DFT results

[DFT (PBEsol)] α-cristobalite SiO2(101) with 4.9 single silanols per nm², band of the bend of CH bonded to two C and Hf (mixed with the C-C stretch of CH bonded to two C and Hf; the highest in wavenumber of 6 such; 4 modes per cell) at the reacting site after the step O-H* + HfCp2Cl2 → O-Hf(C5H5)2Cl* + HCl, 1.6 nm² cell (remark: not checked against measurements; the product may have lower forms; rough, from few k-points): infrared intensity (per cell, summed over both in-plane directions) = 17 km/mol
[rev-vdW-DF2] AlN(10-10), with one NH2 on each top Al and one H on each top N, band of the antisymmetric N-H stretch of NH2 bonded to Al and Hf (one mode per cell) at the reacting site before the step N-H* + N-Hf(NH2)3* → (N)2Hf(NH2)2* + NH3 (earlier: HfCl4 binds at N-H and loses Cl as HCl, then NH3 replaces the grafted group's Cl with NH2, releasing HCl (three times)), 0.9 nm² cell (remark: not checked against measurements): infrared intensity (per cell, field normal to the surface) = 0.0 km/mol
[DFT (PBEsol)] clean Mo(110) surface, band of the up-and-down vibration of H bonded to three Mo (mixed with the in-plane vibration of H bonded to three Mo; the lower in wavenumber of 2 such; one mode per cell) at the reacting site after the step SiH3* → SiH2* + H* (earlier: SiH4 dissociates at its bond to H), cell covering 1.1 square nanometres (remark: not checked against measurements; the product may have lower forms): infrared intensity (per cell, field normal to the surface) = 0.0 km/mol
[rev-vdW-DF2] Ge(111), with one H on each top Ge atom, band of the symmetric C-H stretch of CH3 bonded to Si (3 modes per cell) at the reacting site after the step Ge-H* + SiMe3(NMe2) → Ge-SiMe3* + HNMe2, 1.2 nm² cell (remark: not checked against measurements; the product may have lower forms): infrared intensity (per cell, field normal to the surface) = 11 km/mol
[DFT (PBEsol)] MgO(111) covered with bridging OH at 13.1 per square nanometre, band of the bend of OH bonded to three Mg (the highest in wavenumber of 4 such; one mode per cell) at the reacting site after the step O-H* + Hf(NMe2)4 → O-Hf(NMe2)3* + HNMe2, cell covering 0.9 square nanometres (remark: not checked against measurements; the product may have lower forms): infrared intensity (per cell, field normal to the surface) = 9.7 km/mol
[r²SCAN+rVV10] OH-terminated amorphous InGaZnO4 (6.9 OH nm⁻²), band of the W-F stretch of F bonded to W (mixed with the bend of OH bonded to Ga and W; the higher in wavenumber of 2 such; one mode per cell) at the reacting site after the step O-H* + WF6 → O-WF5* + HF, cell covering 1.2 square nanometres (remark: not checked against measurements; one small patch, and a learned potential made the glass; the product may have lower forms): infrared intensity (per cell, field normal to the surface) = 43 km/mol
[r²SCAN+rVV10] Si0.5Ge0.5(100) with OH bonded to each dimer's Si and H bonded to its Ge, alternating from side to side along the dimer row, band of the Si-O stretch of O bonded to Mo and Si (mixed with the Mo-O stretch of O bonded to Mo and Si; bend of GeH bonded to three Si; one mode per cell) at the reacting site after the step O-H* + MoO2Cl2 → O-MoO2Cl* + HCl, cell covering 1.2 square nanometres (remark: not checked against measurements; one random arrangement of the alloy; the product may have lower forms): infrared intensity (per cell, field normal to the surface) = 0.0 km/mol
[r²SCAN+rVV10] otherwise H-covered Si(110), band of the bend of SiH bonded to Ge and two Si (2 modes per cell) at the reacting site after the step B2H6(g) → BH3* + BH3(g) (at two bonded surface atoms (bare Ge and bare Ge)), 1.3 nm² cell (remark: not checked against measurements; the product may have lower forms): infrared intensity (per cell, field normal to the surface) = 0.8 km/mol
[DFT (PBEsol)] β-Si3N4(0001) with 6.0 NH2 and 6.0 NH per nm², band of the rock of NH2 bonded to Si (mixed with the Si-N stretch of NH2 bonded to Si; the higher in wavenumber of 2 such; 4 modes per cell) at the reacting site after the step N-MoF5* + NH3 → N-MoF4(NH2)* + HF (earlier: MoF6 binds at N-H and loses F as HF; one surface proton had also moved), 1.5 nm² cell (remark: not checked against measurements; the product may have lower forms; less sure, as it couples to atoms that were held; rough, from few k-points): infrared intensity (per cell, summed over both in-plane directions) = 480 km/mol
[DFT (PBEsol)] hexagonal La2O3(0001) hydroxylated to 10.0 OH groups per nm², band of the O-H stretch of weakly hydrogen-bonded OH bonded to three La (the higher in wavenumber of 2 such; one mode per cell) at the reacting site before the step O-HfCl3* + H2O → O-HfCl2(OH)* + HCl (earlier: HfCl4 binds at O-H and loses Cl as HCl), cell covering 1.2 square nanometres (remark: not checked against measurements; one of several forms of this termination): infrared intensity (per cell, field normal to the surface) = 18 km/mol
[rev-vdW-DF2] hydroxylated α-Al2O3(0001), with 15.3 bridging OH per nm², band of the bend of OH bonded to two Al (the higher in wavenumber of 2 such; 5 modes per cell) at the reacting site before the step O-H* + RuCp2 → O-Ru(C5H5)* + CpH, 1.4 nm² cell (remark: not checked against measurements): infrared intensity (per cell, field normal to the surface) = 50 km/mol
[r²SCAN+rVV10] hydroxylated monoclinic HfO2(-111) with terminal and bridging OH densities of 2.3 and 2.3 nm⁻² respectively, band of the O-H stretch of hydrogen-bonded OH bonded to two Hf (one mode per cell) at the reacting site before the step O-H* + GaEt3 → O-GaEt2* + C2H6, cell covering 1.3 square nanometres (remark: not checked against measurements): infrared intensity (per cell, field normal to the surface) = 38 km/mol
[DFT (PBEsol)] clean Ru(0001) surface, band of the skeletal bend at N bonded to two C and two Ru (mixed with the rock of CH3 bonded to N; symmetric Ru-N stretch of N bonded to two C and two Ru; the higher in wavenumber of 2 such; one mode per cell) at the reacting site after the step SiMe3* → SiMe2* + Me* (earlier: SiMe3(NMe2) dissociates at its bond to NMe2), cell covering 1.0 square nanometres (remark: not checked against measurements; the product may have lower forms): infrared intensity (per cell, field normal to the surface) = 0.1 km/mol
[rev-vdW-DF2] clean Al(111) surface, band of the antisymmetric C-H stretch of CH3 bonded to N (4 modes per cell) at the reacting site after the step SiMe3* → SiMe2* + Me* (earlier: SiMe3(NMe2) dissociates at its bond to NMe2), cell covering 1.1 square nanometres (remark: not checked against measurements; the product may have lower forms): infrared intensity (per cell, field normal to the surface) = 16 km/mol
[DFT (PBEsol)] 4H-SiC(0001) surface with each topmost Si atom terminated by one OH group, band of the O-H stretch of hydrogen-bonded OH bonded to Si (9 modes per cell) at the reacting site before the step O-H* + MoO2Cl2 → O-MoO2Cl* + HCl, cell covering 1.0 square nanometres (remark: not checked against measurements; an idealized termination; rough, from few k-points): infrared intensity (per cell, summed over both in-plane directions) = 4000 km/mol